DFT results

Formula	Case	Theory	Remark	Lattice thermal conductivity at 300 K (1e21 defects/cm³) [W/(m K)]
zincblende silicon carbide	vanadium-on-carbon substitution, charge state +1, 2 unpaired electrons, off-site V resembling a vacancy-interstitial pair, free-carrier scattering neglected	r²SCAN + T-matrix and Boltzmann transport	this method missed its lab check on dopants that give free carriers; the defect's scattering is probably a little low; leaves out scattering by the defect's spin or reorientation; may not be converged in the phonon mesh; rough, as it's largely extrapolated to long waves	60.6